Simulation summary

We ran r²SCAN+U on the (31-1) surface of Cd2NiO4 [C2/m] (no spin) (remark: may be polar) and found that its specific surface energy is 1.28 J/m².
When a monoclinic In3BiPbTl2S8(100) slab [No. 12] is calculated with r2SCAN, the specific surface energy is 0.39 J/m².
We ran r²SCAN+rVV10 on a trigonal SnIn2(11-20) slab [No. 164] (remark: perhaps lowered by a distortion) and found that its specific surface energy is 0.53 J/m².
We ran r²SCAN+rVV10 on the (100) surface of PdO2 [Pa-3] and found that its specific surface energy is 1.89 J/m².